Simulation summary

[LDA] perovskite SrTiO3, (111) film clamped to the lattice of BaSnO3, space group Cc, pseudocubic axes a ≤ b ≤ c, single domain at 0 K and fixed strain (remark: the same calculation in r2SCAN+rVV10 missed its lab check; the cell is polar, so this may be a frozen ferroelectric's response; omits the quantum motion that keeps real SrTiO3 non-polar): effective out-of-plane k value over ±1 MV/cm = 36.1, polarisation response to a 1 MV/cm field normal to the film, in the less polarisable sense = 3.07 μC/cm2, stored energy density at an out-of-plane field of 1 MV/cm in the stiffer direction = 1.52 J/cm³